Calculated properties

Formula & Space group & Case & Functional & Calculated band-gap energy [eV] \\
\hline
(001) NiFe surface & Pmma & film thickness 17.2 Å & r²SCAN & 0.0 \\
(100) SnSiO₄ surface & Pmn2₁ & film thickness 7.4 Å & LDA & 0.5 \\
(001) CoNi surface & Pmmn & film thickness 8.5 Å & GGA-PBEsol & 0.0 \\
SnPtS4 & P2/m & - & HSE06 & 1.4 \\
SrCa7 & P-6m2 & - & r²SCAN & 0.0 \\
InGaTe₂ & P6₃mc & isolated sheet, 3-layer-thick film & HSE06@PBE & 1.1 \\
Na₂SnSe₃ & P1̄ & - & r²SCAN & 1.5 \\
Rb₃Bi & P6₃/mmc & - & r²SCAN & 0.2 \\